* clean (110) surface of molybdenum, reaction Ru(EtCp)2 → C14H17Ru* + H* (by C-H scission; Ru(EtCp)2 = bis(ethylcyclopentadienyl)ruthenium) at a full inhibitor layer of ethanol (bound by EtOH → C2H5O* + ½ H2; 5.9 per nm²), less one molecule per cell,, 1.54 nm² surface unit cell: r2SCAN+rVV10 (remark: the reference layer relaxed to a lower form) atoms-in-molecules (AIM) charge of the reacting Mo atom at the transition state 0.11 e, atoms-in-molecules (AIM) charge of the reacting C atom at the transition state -0.26 e, atoms-in-molecules (AIM) charge of the reacting H atom at the transition state -0.16 e
* hydroxylated α-cristobalite SiO₂(101) with 4.9 single silanols per nm², reaction O-Mo(NtBu)2(NMe2)* + H2O + H2O → O-Mo(NtBu)2(OH)* + HNMe2 + H2O (co-reactant's ligand exchange; following O-H* + Mo(NtBu)2(NMe2)2 → O-Mo(NtBu)2(NMe2)* + HNMe2; the grafted Mo is bonded to one O of the surface), surface cell area 1.63 nm²: r2SCAN+rVV10 Bader partial charge of the reacting molybdenum atom at the transition state 2.38 e, Bader partial charge of the reacting nitrogen atom at the transition state -1.16 e